Computed values

According to transition-state theory on r2SCAN-D4//PBE0-D3(BJ), the gas-phase reaction Zr(NEt2)4 → Zr(NHEt)(NEt2)3 + C2H4 (remark: not checked against measurements) has a log10(k∞/s⁻¹) at 200 °C of -15.2, a log10(k∞/s⁻¹) at 300 °C of -10.3 and a log10(k∞/s⁻¹) at 400 °C of -6.8. At the optB88-vdW//r2SCAN+rVV10 level, H2O adsorbed on a full inhibitor layer of 3-hexyne (bound by hexyne → C6H9* + ½ H2; 2.7 per nm²) on clean Cu(111) (1.48 nm² supercell) (remark: r2SCAN+rVV10 missed its lab check on layers' densities and losses) shows a molecular adsorption energy (negative if bound) of -0.36 eV. According to PBE0-D3(BJ)/SMD//B3LYP-D4, the aqueous cleavage of the Si-Sb bond of SiH2(OH)-SbH2 (a cluster model of antimony-doped silicon) by water (3 additional explicit water molecules, pure water, direct pathway without an adduct) (remark: this method missed its lab check) has a Gibbs energy change ΔG for forming the prereaction complex from the separated reactants at 25 °C of 9.8 kJ/mol, a ΔG_TS1 vs. isolated reactants (Si-O forms, Si-Sb breaks, H transfer, 25 °C) of 60.4 kJ/mol, a relative free energy of the post-cleavage intermediate carrying a new group on its center (25 °C, sum of isolated reactants set to zero) of 38.4 kJ/mol, a Gibbs free energy of the second transition state (H transfer) relative to the separated reactants at 25 °C of 37.9 kJ/mol and a ΔG(separated reactants → product complex) at 25 °C of -51.4 kJ/mol. At the transition-state theory on rev-vdW-DF2//r2SCAN+rVV10 level, the reaction N-H* + MoOF4 → N-MoF4(OH)* on a-Si3N4 surface bearing 4.3 NH2 groups and 4.3 NH groups per nm² (cell footprint 1.16 nm², gas pressure set to 10 Pa) (remark: this method missed its lab check on sticking probabilities; a higher saddle may lie on the way; an electron probably moves on adsorption; its edge-sharing tetrahedra may be unusually reactive; one patch of a glass that a learned potential made; the product can fall back, so it assumes a further step that takes 1 s; the saddle may be that of another motion; the slab has a lower form; with estimated vibrations) shows a log10 of the site-normalised net rate (s⁻¹) at 150 °C, parallel reactions not considered of -13.1, a log10 of the site-normalised net rate (s⁻¹) at 250 °C, parallel reactions not considered of -11.7, a log10 of the site-normalised net rate (s⁻¹) at 350 °C, parallel reactions not considered of -11.9 and a log10 of the site-normalised net rate (s⁻¹) at 450 °C, parallel reactions not considered of -12.0. At the RPBE ΔSCF on r2SCAN+rVV10 geometries level, an N atom (in H3NSi3; bonded to 3 Si, and to Rh of the surface) of reacted trisilylamine (split into H3NSi3 (on Rh) and 6 × H (on Rh)) on clean Rh(111) (coverage 1.01 × 10¹⁴ cm⁻²) (remark: not checked against measurements; other products may be lower) shows a ΔBE(N 1s) vs. N bonded to 3 Si in gas-phase SiH3(NSi2H6), after adding the work function Φ of the adsorbate-free surface of -1.75 eV. According to optB88-vdW//rev-vdW-DF2, CCO adsorbed on Mo(111) (remark: the same calculation in rev-vdW-DF2 missed its lab check) has a formation energy relative to CH4(g), H2O(g) and H2(g) of 1.38 eV. At the ωB97M(2) with measured sublimation enthalpies and rev-vdW-DF2's formation energy of the solid level, the overall reaction MoF5(g) + (13/4) SiH4(g) = MoSi2(s) + (5/4) SiF4(g) + (13/2) H2(g) (remark: the same calculation in ωB97M-V missed its lab check) shows a 298 K reaction enthalpy of -8.89 eV. At the HSE06 (partly with r2SCAN force constants) + T-matrix and Boltzmann transport level, Sn substituting for As in ZB InAs (defects of charge -1 at 1 × 10²⁰ cm⁻³, no scattering by free electrons or holes) (remark: the same calculation in r2SCAN missed its lab check on dopants that give free carriers; the defect's scattering is probably a little low) shows a mean phonon-defect scattering rate at 0.5 THz (force-constant perturbation only) of 0.029 ns⁻¹, a mean phonon-defect scattering rate at 1 THz (force-constant perturbation only) of 0.92 ns⁻¹, a mean phonon-defect scattering rate at 1.5 THz (force-constant perturbation only) of 43 ns⁻¹ and a mean phonon-defect scattering rate at 2 THz (force-constant perturbation only) of 28 ns⁻¹. According to harmonic transition-state theory on rev-vdW-DF2, the elementary step cyclo[C(CH2)CHCHCHCH]* → cyclo[C(CH)CHCHCHCH]* + H* on the Ir(111) surface (remark: this method missed its lab check on barriers) has a log10 of the forward rate constant in s⁻¹ at 200 °C of 2.6, a log10 of the forward rate constant in s⁻¹ at 300 °C of 4.5, a log10 of the forward rate constant in s⁻¹ at 400 °C of 5.7, a base-10 logarithm of the per-site reverse rate constant in s⁻¹ at 300 °C and unit coverages of 8.6 and a reactive sticking coefficient at 300 °C (log10) of 0.0. According to PBE0-D3(BJ)//ωB97X-D3(BJ), the gas-phase dissociative ionization e⁻ + MoO2(NH2) → MoO2 + NH2⁺ + 2 e⁻ (remark: not checked against measurements) has a 0 K thermochemical threshold energy of 15.22 eV. According to r²SCAN, missing O atom near the interface of amorphous Al2O3 with amorphous In3GaZn2O8 (0.6 Å into the amorphous In3GaZn2O8 from interface 2, total charge +2, reaction: H in the O vacancy + H on a nearby anion → the vacancy + H2) (remark: one path at one site in one model; the end was held apart, and is no minimum; a doubtful saddle; no saddle lies above both ends; not checked against measurements) has a reverse reaction barrier of 0.00 eV. At the r2SCAN + T-matrix and Boltzmann transport level, Zr substituting for Sn in rutile SnO2 [P4_2/mnm] (isotropic average, with 1e20 neutral defects per cm³) (remark: this method missed its lab check) shows a κL at 200 K of 71.5 W/m·K, a κL at 400 K of 31.3 W/m·K and a κL at 600 K of 20.0 W/m·K. According to HSE06, a vacancy of As next to interstitial H in zinc-blende GaAs [F-43m] (charge -1, spin 1/2, about C1 symmetry, nucleus: H with 1 Ga at 1.58 Å, part of the defect, 2.56 Å from the atom with the most spin) (remark: this charge is never the stable one) has a ¹H HFC Axx (principal value of smallest magnitude) of -5.86 MHz, a ¹H hyperfine parameter A2 (principal values ordered by magnitude) of -6.88 MHz and a ¹H A-tensor principal component of greatest magnitude of 9.94 MHz. At the PBEsol level, SnGa5Ba5 [P-6m2] (crystal structure from r2SCAN) shows an a-axis ρ₀λ figure of merit in the constant-mean-free-path approximation of 39.0 ×10⁻¹⁶ Ω m², a ρλ along the c axis at constant λ of 35.1 ×10⁻¹⁶ Ω m² and a ρλ product (constant mean free path, from the direction-averaged conductivity) of 37.6 ×10⁻¹⁶ Ω m². According to r²SCAN, an In atom (bonded to 6 O at 2.14 to 2.37 Å) in a-InGaZnO4 cooled at a rate of 270 × 10¹² K/s (defect-free, melt-quenched sample 4) (remark: such values missed their lab check, which had only other elements; a learned potential made the glass) has a quadrupole coupling constant C_Q of ¹¹⁵In of 249 MHz and a quadrupolar asymmetry parameter ηQ of 0.05. According to ωB97M-V//ωB97X-D3(BJ), the gas-phase dissociation InH3(OMe2)⁺ (rearranged) → InH3⁺ (as loosely held pieces) + Me2O (remark: not checked against measurements; DFT may falsely share the charge between the ion's pieces) has a fragmentation energy at 0 K of 1.65 eV. According to r2SCAN-D4/SMD//B3LYP-D4 with no outer waters and a literature proton hydration energy, H⁺ release from aqueous [FeCl(H2O)5]⁺ to form dissolved [FeCl(OH)(H2O)4] (remark: the same calculation in ωB97M-V/SMD missed its lab check; the method's mean absolute error on like measurements is 4.0 log units) has a pK_a at 25 °C of 10.1. According to r2SCAN-D4//PBE0-D3(BJ), the gas-phase reaction InH2(NCO) → InH + HNCO (remark: not checked against measurements) has a ΔH_298K for the reaction of 85.9 kJ/mol. At the LDA level, Ge-substituted Pca2₁ Hf0.5Zr0.5O2, 18.8% of cation sites (0 GPa, one Hf13Zr13Ge6O64 quasirandom supercell, spatially uniform +P to −P switching, cross-plane oxygen motion through Pbcm) (remark: not checked against measurements; the polar phase is strongly distorted) shows a ΔEsw (switching barrier) of 168.4 meV per formula unit, an energy offset of the reversed-polarization state from the starting state, without dopant migration of -16.7 meV per formula unit and a spontaneous polarisation along c, taken as half the switched charge of 93.6 μC/cm². According to rev-vdW-DF2//r2SCAN+rVV10, the reaction O-H* + Ru(PhEt)(Et-chd) → O-Ru(PhEt)(Et-chd·H)* (Ru(PhEt)(Et-chd) = (1-ethyl-1,4-cyclohexadiene)(ethylbenzene)ruthenium) at a full inhibitor layer of acetic acid (bound by AcOH + OH* → C2H3O2* + H2O; 3.4 per nm²) on OH-terminated amorphous SiO2 (4.1 OH nm⁻²) (1.45 nm² supercell) (remark: not checked against measurements; a spectator ligand has slipped on or left its metal; one patch of a glass that a learned potential made; the slab has a lower form) has a reaction energy from the separated reactants to the adsorbed products of 1.37 eV. At the r2SCAN+rVV10 level, gallium and scandium co-doped monoclinic Hf0.5Zr0.5O2 (P21/c) on 6.25% and 6.25% of cation sites respectively, with 3.12% of O sites vacant for charge compensation (zero stress, one Hf14Zr14Ga2Sc2O62 special quasirandom structure (SQS)) (remark: not checked against measurements) shows an average high-frequency dielectric constant ε∞ of 4.64. According to scalar-relativistic ωB97M-V, an isolated system of one neutral vanadium atom and one neutral mercury atom (b = 0 trajectory on the lowest electronic state found, as a function of relative translational energy) (remark: not checked against measurements) has a closest-approach distance at 1000 eV of 0.648 angstrom and a closest-approach distance at 3000 eV of 0.4639 angstrom. According to r2SCAN+rVV10 on r2SCAN geometries, an extra Ga atom in amorphous SiO2 (charge +2, Fermi level at mid-gap, mean over cells' lowest sites) (remark: not checked against measurements; a learned potential made the glass) has an E_sol (ref. bulk Ga) of 3.81 eV and a solution energy referenced to the isolated Ga atom of 0.78 eV. According to RPBE ΔSCF on r2SCAN+rVV10 geometries, an O atom (bonded to C, and to Ti of the surface; O-C 1.23 Å, O-surface Ti 2.13 Å) of intact adsorbed tricarbonyl(1,3-cyclohexadiene)ruthenium on bare, unpassivated (100) TiN (coverage 0.86 × 10¹⁴ cm⁻²) (remark: not checked against measurements) has a core-level O 1s binding-energy shift (relative to O bonded to C in gaseous Ru(chd)(CO)3, after adding the adsorbate-free surface's work function) of -4.54 eV.